ordered Ge<sub>0.75</sub>Si<sub>0.25</sub>C in P-6m2, #187, -1% uniaxial strain along [11-20] by HLE16 -> electron effective mass 0.55 m₀
Ti<sub>2</sub>P<sub>2</sub>O<sub>9</sub> in P2<sub>1</sub>/c, #14 by LDA (remark: doubtful) -> electron effective mass 4.57 m₀
CaBr<sub>2</sub> in R-3m, #166, on the lattice of SrBr2 by LDA -> electron effective mass 0.37 m₀
Pb<sub>6</sub>SSe<sub>4</sub>Te in P3m1, #156 by PBEsol (remark: doubtful: the gap is so narrow that the bands may be inverted) -> electron effective mass 0.11 m₀
Na<sub>3</sub>SbF<sub>6</sub> in R3, #146 by r2SCAN -> electron effective mass 1.22 m₀
Li<sub>4</sub>Sr<sub>4</sub>Bi<sub>3</sub>Sb in I4mm, #107, +1.5% uniaxial strain along [100] by HSE06 (remark: doubtful) -> electron effective mass 0.51 m₀
Kr in P6<sub>3</sub>/mmc, #194 by r²SCAN+D3(BJ) -> electron effective mass 0.47 m₀ [experiment: Kr (solid, Fm-3m): electron mass = 0.5 m_e (from Wannier series of methyl iodide impurity, impurity absorption spectra)]
Zn<sub>3</sub>Al<sub>2</sub>S<sub>5</sub>Se in R3, #146, +3% biaxial strain in the (0001) plane, other dimensions held by PBEsol -> electron effective mass 0.20 m₀
BaAl<sub>4</sub>O<sub>7</sub> in C2/c, #15 by r2SCAN -> electron effective mass 0.43 m₀
Ba<sub>2</sub>PbTeO<sub>6</sub> in C2/m, #12 by LAK (remark: doubtful) -> electron effective mass 0.45 m₀
Mo3SSe5 in Cm by GFN1-xTB (tight binding) (remark: doubtful) -> electron effective mass 0.85 m₀
La2GeCl2 in R-3m, +2.4% biaxial strain in the (0001) plane by r²SCAN+D3(BJ) -> electron effective mass 0.48 m₀
AuInS<sub>2</sub> in P4<sub>2</sub>/m, #84 by MGGAC -> electron effective mass 1.64 m₀
PbRuO<sub>3</sub> in P2<sub>1</sub>/m, #11, at 4 GPa by r²SCAN+D3(BJ) (remark: doubtful) -> electron effective mass 2.78 m₀
Al4GaNP4 in Imm2, +1% uniaxial strain along [001] by r2SCAN -> electron effective mass 0.24 m₀
ZnHgSSe in P3m1 by TASK -> electron effective mass 0.13 m₀